VFeC in P3m1, ε_[0001] = +0.8%, uniaxial / PBEsol (remark: doubtful) / net magnetic moment μ 0.37 μB per atom
Ga$_{4}$SeS$_{3}$, freestanding sheet, uniaxially strained in-plane by -0.8%, normal to a shortest lattice vector / r²SCAN+D3(BJ) / hole eff. mass (directional harmonic avg.) 4.153 m_0 / energy difference ΔE with respect to the unstrained lattice 0.588 meV atom⁻¹ / in-plane uniaxial stress (+ tensile, − compressive) -0.666 N/m
α-cristobalite-like carbon dioxide, (001) in-plane biaxial strain of -2.4% / r2SCAN / m$_{e}$* 0.84 m_0
InAlPAs in P3m1 / PBE / calculated E$_{g}$ (direct) 1.044 eV
Pt$_{2}$CoNiAl$_{4}$ in P4/mmm / PBEsol / density of states N(E) averaged over approximately E$_{F}$ ± 0.2 eV 0.443 states/eV per atom
Mg$_{3}$CdN$_{2}$I$_{2}$ in Cmm2 / PBEsol / volume 22.0 Å³ per atom
Ga$_{2}$Al$_{2}$GeO$_{8}$ in C2/m / MACE-MPA-0+D3(BJ) (machine-learned potential) / volume 10.7 Å³ per atom
AsNbO$_{4}$ in Cmmm / MACE-MPA-0 (machine-learned potential) / volume 12.5 Å³ per atom
CdHgSe$_{2}$ in Pmn2$_{1}$ / PET-MAD-S 1.6 (machine-learned potential) / compression modulus 47 GPa
ZrTi$_{2}$N$_{3}$ in P-3m1 / PET-OMat-S (machine-learned potential) / volume 10.5 Å³ per atom
BiSbN$_{2}$F$_{2}$, freestanding sheet / PBE+D3(BJ) / valence band maximum below the vacuum level 6.31 eV
strontium manganite in P6$_{3}$/mmc / r2SCAN / maximum local spin moment 2.800 Bohr magnetons; vs expt.: SrMnO3 (cubic perovskite, Pm-3m): ordered moment 2.6 μB (for Mn)